Q: What does r2SCAN+rVV10 + transition-state theory with a kT/h prefactor give for an O vacancy near the interface of HfO2/SiO2 on Si(001) (model 2) (0.8 Å into the amorphous SiO2 from interface 1, the upper (001) face of Si against SiO2, total charge 0, reaction: Si-Si + H2O → Si-OH + H-Si) (remark: one path at one site in one model; not checked against measurements)?
A: The log10 of the forward rate constant (s⁻¹) from the ZPE-corrected barrier at 125 °C is 0.2, the log10 of the forward rate constant (s⁻¹) from the ZPE-corrected barrier at 400 °C is 5.6, the log10 k_−1 (k_−1 in s⁻¹, reverse step, ZPE-corrected) at 125 °C is -22.6 and the log10 k_−1 (k_−1 in s⁻¹, reverse step, ZPE-corrected) at 400 °C is -7.8.

Task: estimate the RPBE + transition-state theory with a kT/h prefactor result for a C3≡Si• dangling bond near the SiO2/4H-SiC polar-face interfaces, model 3 (0.6 Å into the 4H-SiC from interface 1, the Si face, (0001), of 4H-SiC against SiO2, total charge 0, reaction: Si• + H2 → Si-H + H) (remark: one path at one site in one model; the released atom ends up bonded, not free; the reactants have a lower arrangement; the same calculation in HSE06 missed its lab check).
Answer: log10 of the forward rate constant (s⁻¹) from the ZPE-corrected barrier at 125 °C 10.3 and log10 of the forward rate constant (s⁻¹) from the ZPE-corrected barrier at 400 °C 11.6

Q: What does r2SCAN + transition-state theory with a kT/h prefactor give for oxygen vacancy (V_O) close to the interface between amorphous Al2O3 and amorphous InGaZn4O7 (6.7 Å into the amorphous InGaZn4O7 from interface 2, total charge +2, reaction: H in the O vacancy + H on a nearby anion → the vacancy + H2) (remark: one path at one site in one model; may include a change elsewhere in the stack; not checked against measurements)?
A: The log10 of the forward rate constant (s⁻¹) from the ZPE-corrected barrier at 125 °C is -5.1, the log10 of the forward rate constant (s⁻¹) from the ZPE-corrected barrier at 400 °C is 2.5, the log10 k_−1 (k_−1 in s⁻¹, reverse step, ZPE-corrected) at 125 °C is 3.9 and the log10 k_−1 (k_−1 in s⁻¹, reverse step, ZPE-corrected) at 400 °C is 7.8.

Task: estimate the r2SCAN+rVV10 + transition-state theory with a kT/h prefactor result for oxygen vacancy (V_O) close to the interface between amorphous SiO2 and amorphous InGaZnO4 (model 2) (5.4 Å into the amorphous SiO2 from interface 1, total charge 0, reaction: Si-Si + HF → Si-F + H-Si) (remark: one path at one site in one model; not checked against measurements).
Answer: log10 of the forward rate constant (s⁻¹) from the ZPE-corrected barrier at 125 °C -10.3, log10 of the forward rate constant (s⁻¹) from the ZPE-corrected barrier at 400 °C -0.6, log10 k_−1 (k_−1 in s⁻¹, reverse step, ZPE-corrected) at 125 °C -22.0 and log10 k_−1 (k_−1 in s⁻¹, reverse step, ZPE-corrected) at 400 °C -7.5